Simulation summary

Formula  Symmetry  System  Functional  Remark  Result
CsNbO13Ti3Zr2  P-1  gap: HSE06, wavelength: 589, thickness: 500  r2SCAN with independent particles and HSE06's gap, where absorption reaches 1 per μm  -  optical absorption edge taken at α = 1 μm⁻¹ 5.12 eV
HgMg2Te3  Cc  -  r2SCAN+rVV10 with independent particles and HSE06's gap, where absorption reaches 1 per μm  -  optical absorption edge taken at α = 1 μm⁻¹ 2.11 eV
HfO12Pb4Ti3  I4mm  -  r2SCAN with independent particles and HSE06's gap, where absorption reaches 1 per μm  0.76 eV above the gap  optical absorption edge taken at α = 1 μm⁻¹ 4.19 eV
Dy6H8S5  R-3m  -  r2SCAN+rVV10 with independent particles and HSE06's gap, where absorption reaches 1 per μm  -  optical absorption edge taken at α = 1 μm⁻¹ 2.16 eV
AuBa2O3  C2/m  -  r2SCAN with independent particles and HSE06's gap, where absorption reaches 1 per μm  by direct transitions alone, 0.36 eV above the indirect gap  optical absorption edge taken at α = 1 μm⁻¹ 2.85 eV
Nb2O6V  P42/mnm  -  an independent-particle absorption spectrum (r2SCAN, shifted to HSE06's gap)  by direct transitions alone, 0.05 eV above the indirect gap  optical absorption edge taken at α = 1 μm⁻¹ 0.80 eV
As12BaCs11YZr5  P1  -  an independent-particle absorption spectrum (r2SCAN, shifted to HSE06's gap)  -  optical absorption edge taken at α = 1 μm⁻¹ 1.31 eV; long-wavelength birefringence in the independent-particle approximation 0.586; polarization-dependent absorption edge shift 0.50 eV; independent-particle electronic dielectric constant 6.47; photovoltaic efficiency limit for an absorber thickness of 100 nm 23.9 %; calculated optical absorption edge minus bandgap 0.11 eV
Ta2O3Cl3  Cmmm  gap: HSE06, wavelength: 605, thickness: 500  r2SCAN with independent particles and HSE06's gap, where absorption reaches 1 per μm  by direct transitions alone, 2.59 eV above the indirect gap  optical absorption edge taken at α = 1 μm⁻¹ 3.35 eV
LaYTi2O5S2  I4mm  gap: HSE06, wavelength: 589, thickness: 500  r2SCAN with independent particles and HSE06's gap, where absorption reaches 1 per μm  0.86 eV above the gap  optical absorption edge taken at α = 1 μm⁻¹ 2.79 eV
Ba2O6PoZr  Fm-3m  -  r2SCAN with independent particles and HSE06's gap, where absorption reaches 1 per μm  -  optical absorption edge taken at α = 1 μm⁻¹ 4.04 eV
As9Cl26Sb  P1  gap: HSE06, wavelength: 589, thickness: 500  r2SCAN with independent particles and HSE06's gap, where absorption reaches 1 per μm  -  optical absorption edge taken at α = 1 μm⁻¹ 2.25 eV
Ga4As4H4ICl3  Pm  -  r2SCAN+rVV10 with independent particles and HSE06's gap, where absorption reaches 1 per μm  0.44 eV above the gap  optical absorption edge taken at α = 1 μm⁻¹ 2.09 eV
Fe3O4  P41  -  r2SCAN+U with independent particles and r2SCAN+U's gap, where absorption reaches 1 per μm  by direct transitions alone, 0.10 eV above the indirect gap  optical absorption edge taken at α = 1 μm⁻¹ 1.16 eV
O4SnTi  Pnc2  gap: HSE06, wavelength: 589, thickness: 500  r2SCAN with independent particles and HSE06's gap, where absorption reaches 1 per μm  -  optical absorption edge taken at α = 1 μm⁻¹ 4.81 eV
ZrI3  Pmmn  -  r2SCAN+rVV10 with independent particles and HSE06's gap, where absorption reaches 1 per μm  by direct transitions alone, 0.29 eV above the indirect gap  optical absorption edge taken at α = 1 μm⁻¹ 1.10 eV
Ga2S3Sn  P3m1  -  r2SCAN+rVV10 with independent particles and HSE06's gap, where absorption reaches 1 per μm  by direct transitions alone, 0.76 eV above the indirect gap  optical absorption edge taken at α = 1 μm⁻¹ 2.71 eV
alpha-GeS  -  -  r2SCAN+D4 with independent particles and HSE06's gap, where absorption reaches 1 per μm  0.70 eV above the gap  optical absorption edge taken at α = 1 μm⁻¹ 2.41 eV
LuNbO3  Amm2  -  r2SCAN with independent particles and HSE06's gap, where absorption reaches 1 per μm  by direct transitions alone, 0.04 eV above the indirect gap  optical absorption edge taken at α = 1 μm⁻¹ 2.25 eV
La3ZnTiS7  P63  gap: HSE06, wavelength: 589, thickness: 30  r2SCAN with independent particles and HSE06's gap, where absorption reaches 1 per μm  -  optical absorption edge taken at α = 1 μm⁻¹ 1.79 eV
FeLiO6Pr2  P21/c  gap: own, wavelength: 633, thickness: 200  r2SCAN with independent particles and r2SCAN's gap, where absorption reaches 1 per μm  by direct transitions alone, 0.13 eV above the indirect gap  optical absorption edge taken at α = 1 μm⁻¹ 1.64 eV
O2Ti  Pbcn  gap: HSE06, wavelength: 405, thickness: 500  r2SCAN with independent particles and HSE06's gap, where absorption reaches 1 per μm  -  optical absorption edge taken at α = 1 μm⁻¹ 4.08 eV
Ti2O3  Pbca  -  r2SCAN+U with independent particles and r2SCAN+U's gap, where absorption reaches 1 per μm  by direct transitions alone, 0.07 eV above the indirect gap  optical absorption edge taken at α = 1 μm⁻¹ 1.29 eV
Pb2TiO4  P42/mbc  -  r2SCAN with independent particles and HSE06's gap, where absorption reaches 1 per μm  by direct transitions alone, 0.36 eV above the indirect gap  optical absorption edge taken at α = 1 μm⁻¹ 2.99 eV
GaLiMo2O8W  Cmc21  gap: HSE06, wavelength: 633, thickness: 500  r2SCAN with independent particles and HSE06's gap, where absorption reaches 1 per μm  -  optical absorption edge taken at α = 1 μm⁻¹ 2.62 eV
AlBr4Cl2H8LiO8Zn3  P1  -  r2SCAN+rVV10 with independent particles and HSE06's gap, where absorption reaches 1 per μm  by direct transitions alone, 0.51 eV above the indirect gap  optical absorption edge taken at α = 1 μm⁻¹ 3.21 eV